DFT results

## 1T-TiSe2 in P-3m1, In substituting for Ti, 1 in 9
PBE+D3(BJ) results
cell parameter a: 3.537 Å
c-axis lattice parameter: 5.839 Å
mean distance between the dopant and its 6 nearest neighbours: 2.702 Å
relative change in volume per atom: 3.177 %